With r2SCAN+U+rVV10, we obtain for orthorhombic potassium lithium manganese oxide KLiMn$_{2}$O$_{4}$ (Cmcm, #63) a total magnetic moment per atom of 0.00 μB per atom.
Calculations on orthorhombic copper titanium fluoride CuTiF$_{7}$ (Imma, #74) with DFT (r2SCAN) yield a total magnetic moment per atom of 0.00 μB per atom.
With DFT (r2SCAN), we obtain for tetragonal potassium copper iron fluoride K$_{2}$CuFeF$_{6}$ (I4/mmm, #139) a total magnetic moment per atom of 0.00 μB per atom.
Calculations on trigonal Cs$_{2}$TeF$_{6}$ (P-3m1, #164) with DFT (r2SCAN) yield a total magnetic moment per atom of 0.00 μB per atom.
With DFT (r2SCAN), we obtain for tetragonal Mg$_{5}$BeSb$_{2}$N$_{2}$ (P4/mmm, #123) a total magnetic moment per atom of 0.00 μB per atom.
With DFT (r2SCAN), we obtain for orthorhombic BaPt(CN)$_{4}$ (Immm, #71) a total magnetic moment per atom of 0.00 μB per atom.
Calculations on Li4Mo5O10 (C2/m) with r2SCAN+U yield a total magnetic moment per atom of 0.00 μB per atom.
With DFT (r2SCAN), we obtain for cubic Pb$_{6}$SiO$_{8}$ (F-43m, #216) a total magnetic moment per atom of 0.00 μB per atom.